First-principles data

Task: estimate the PET-OMat-S (machine-learned potential) result for rhombohedral Ta₂PtGa₃ in R3̄m, no. 166.
Answer: lowest optical phonon at the zone centre (negative if imaginary) -49.03 cm⁻¹

Task: estimate the SCAN result for GaAlN2 in P3m1 (remark: doubtful: it includes the strain energy of another functional's geometry).
Answer: energy relative to the P-4m2 structure -5.92 meV/atom

Task: estimate the DFT (r2SCAN) result for hafnon (HfSiO₄) ((001) plane strained biaxially by -1.5%).
Answer: energy relative to the unstrained cell 6.642 meV/atom and mean in-plane stress, positive in tension -6.765 GPa

Q: What does PBEsol on HSE06 bands with spin–orbit coupling give for rhombohedral MgZnO₂ in R3m, no. 160 (under 2 GPa pressure)?
A: The electron mobility at 300 K (mean over directions) is 222.1 cm²/(V s), the electron mobility at 300 K (in the basal plane) is 223.2 cm²/(V s) and the electron mobility at 300 K (along c) is 219.9 cm²/(V s).

Task: estimate the DFT (r2SCAN) result for orthorhombic WAlSe₄ in Cmmm, no. 65.
Answer: density 6.485 g/cm³, mean distance to the nearest neighbour 2.480 Å, lattice constant a 8.354 Å, lattice constant b 8.931 Å, lattice constant c 3.615 Å and mean distance from the Se site to its 3 nearest neighbours 2.528 Å

Q: What does r2SCAN+rVV10 give for orthorhombic FeCoNiZnN in Pmmm, no. 47?
A: The net moment is 0.83 μB/atom.

Task: estimate the r2SCAN+D3(BJ)-ATM result for hexagonal ScTiN in P6̄m2, no. 187 (cell parameters taken from ScZrN).
Answer: computed band gap 0.00 eV

Q: What does DFT (LDA) give for trigonal Ba₂SrS₃ in P3̄m1, no. 164?
A: The computed band gap is 1.92 eV.

Task: estimate the PET-OMat-S (machine-learned potential) result for trigonal LaAuZnAs₂ in P3m1, no. 156.
Answer: energy of formation -0.69 eV/atom

Q: What does DFT (r2SCAN) give for trigonal RbCsZn₂As₂ in P3̄m1, no. 164?
A: The mean electron mass is 0.08 m_e.

Task: estimate the PET-OMAD-S (machine-learned potential) result for Cs2PdH4 in P42/mnm (+2.4% uniaxial strain along [001]).
Answer: energy relative to the unstrained cell 0.624 meV/atom and uniaxial stress, positive in tension 0.268 GPa

Task: estimate the hybrid DFT (HSE06) result for tetragonal Ca₃MgCu₂ in P4/mmm, no. 123.
Answer: energy of formation -0.02 eV/atom

Q: What does PET-MAD-S 1.6 (machine-learned potential) give for La2ZnGa in Pmm2?
A: The energy of formation is -0.49 eV/atom.

Task: estimate the MS-PBEl result for hexagonal Ti₃Co₂Ir₃ in P6̄2m, no. 189 (-3.6% uniaxial deformation along [0001]).
Answer: density of states within about 0.2 eV of the Fermi level 1.007 states/eV per atom

Task: estimate the hybrid DFT (HSE06) result for body-centered cubic Mo (+3% uniaxial deformation along [001]).
Answer: computed band gap 0.00 eV
Measurements on unstrained Mo (Im-3m) find a band gap of 0 eV (a metal, no gap).

Task: estimate the HSE12s result for tetragonal PtAg₅ in P4/mmm, no. 123 (remark: doubtful: it includes the strain energy of another functional's geometry).
Answer: energy relative to the P-62m structure 7.50 meV/atom